Computed values

| crystal | space group | case | theory | result |
|---|---|---|---|---|
| trigonal La₃RhIn₃Si₂ | P31m, #157 | point defect Sn_In, 1 out of 9 | PET-OMat-S (machine-learned potential) | substitution energy -0.05 eV |
| tetragonal RhCoP | P4/nmm, #129 | - | DFT-r2SCAN | density of states N(E) averaged over approximately E_F ± 0.2 eV 0.738 states/eV per atom |